| formula | case | theory | remark | result |
|---|---|---|---|---|
| zinc blende GaN doped with 33.3% Gd on the cation sites | zero pressure, one Ga32Gd16N48 SQS | HSE06 on r2SCAN+rVV10 geometries | not checked against measurements; 4f levels left out | highest filled level relative to the wurtzite phase's (aligned at the anions) 0.00 eV; lowest empty level relative to the wurtzite phase's (aligned at the anions) -0.03 eV |
| AlCl3* on Al-terminated Al3Ta(110) | - | detailed balance with unit sticking on rev-vdW-DF2 | this method missed its lab check on binding energies | log10 of the desorption rate constant in s⁻¹ (200 °C) -7.3; log10 of the desorption rate constant in s⁻¹ (300 °C) -3.2; log10 of the desorption rate constant in s⁻¹ (400 °C) -0.4 |
| glassy InGaZnO4 | O atom (bonded to 2 Ga and 1 Zn at 1.84 to 1.95 Å), pristine structure from quench run 1 | LAK on r2SCAN geometries | such values missed their lab check; a learned potential made the glass | quadrupole coupling C_Q of ¹⁷O 4.81 MHz |
| gaseous SnHEt | name: ethylhydridotin | ωB97M-V without VV10//ωB97X-D3(BJ) | not checked against measurements | mean static electronic polarizability 11.1 Å³ |
| MoSi2 | (2 1 -3) surface, C11b structure, unreconstructed, vicinal to (110) | DFT (PBEsol) | not checked against measurements | work function 4.23 eV |
| Ge-H bond oxidation by H2O2 in water (SiGe cluster model Ge(SiH3)2F-H) | 3 extra explicit H2O, [etchant] = 1 M, multistep oxidation pathway | PBE0-D3(BJ)/SMD//B3LYP-D4 | this method missed its lab check | Gibbs energy of the reactant complex relative to the separated reactants (25 °C) 24.5 kJ/mol; Gibbs energy of the first transition state relative to the separated reactants (Ge-O forms and 2 H transfers, 25 °C) 62.1 kJ/mol; Gibbs energy of the intermediate relative to the separated reactants (adduct, 25 °C) 62.7 kJ/mol; Gibbs energy of the second transition state relative to the separated reactants (Ge-O forms, H-O forms, Ge-H breaks and O-O breaks, 25 °C) 128.9 kJ/mol; Gibbs energy of the product complex relative to the separated reactants (25 °C) -355.2 kJ/mol |
| monoclinic hafnium dioxide | silicon at the hafnium position complexed with a vacant hafnium site (SiHf–VHf), charge -3, spin 1/2, about C1 symmetry, nucleus: Hf with 7 O at 2.04 to 2.27 Å, 4.28 Å from the atom with the most spin | DD-PBE0 on HSE06 geometries | - | net spin on the atom (in its Voronoi cell) 0.001 electrons |
| amorphous In-Zn mixed oxide with a molar In-to-Zn ratio of 1:1 | O atom (bonded to 2 In and 1 Zn; 3.77 Å from the defect) at an O vacancy (charge 0; the missing O was bonded to 4 In; nearest metals In at 1.9 Å, In at 2.1 Å, In at 2.2 Å, In at 2.4 Å and Zn at 3.5 Å) | DFT (r2SCAN) | such values missed their lab check; a learned potential made the glass; it may ionize in a larger cell | quadrupole coupling C_Q of ¹⁷O -3.35 MHz; field-gradient asymmetry η 0.87 |